Task: estimate the r2SCAN+rVV10 result for NiRhTe4 [P2/m].
Answer: basal spacing of the crystal 5.30 Å and closest atomic contact between neighboring layers 3.44 Å

Q: What does r2SCAN with HSE06 band edges give for Cd on Mg's site in MgCd2S3 [Imm2] (in the growth that favours it most)?
A: The formation energy (charge +2, Fermi level at VBM) is 0.36 eV and the formation energy (charge 0, Fermi level at VBM) is 0.00 eV.

Q: What does r2SCAN with HSE06 band edges give for a vacant Ba site (Va_Ba) in BaN₆ [P2₁/m] (host decomposition products as atomic reservoirs) (remark: further charges may be stable)?
A: The formation energy (charge 0, Fermi level at VBM) is 8.78 eV, the formation energy (charge -1, Fermi level at VBM) is 8.86 eV and the formation energy (charge -2, Fermi level at VBM) is 9.70 eV.

Task: estimate the r2SCAN meta-GGA result for the SnRhTm(10-10) surface [P-62m] (terminated by a half layer of SnRhTm, with Sn beneath).
Answer: work function 3.90 eV

Q: What does DD-RSH-CAM give for a C-for-P substitution (C_P) in Be₂Ge₂AsP₃ [C2] (2b site (0, 0.78, 0.5))?
A: The acceptor ionization energy (0/-1) is 0.04 eV and the (0/-1) defect level below the bottom of the conduction band is 1.49 eV.

Task: estimate the r2SCAN meta-GGA result for the (011) surface of RbCuPdF5 [Imma] (ending in half a plane of Cu over RbF2).
Answer: direction-averaged surface stress (tensile positive) 0.2 N/m

Q: What does r2SCAN+rVV10 give for the BeCu₂GeTe₄(001) surface [I-4] (terminated by a half layer of CuGe, with 2 Te beneath, from the bulk band edges)?
A: The conduction band minimum below the vacuum level is 4.48 eV.

Q: What does HSE06 hybrid DFT give for a Sc–Cl defect pair (Sc_Zr–Cl_O) in m-ZrO₂ (remark: the host may rearrange around Cl_O–Sc_Zr(+4))?
A: The metastable (+4/+3) defect level above the top of the valence band is 0.46 eV and the metastable (+4/+3) defect level below the bottom of the conduction band is 4.75 eV.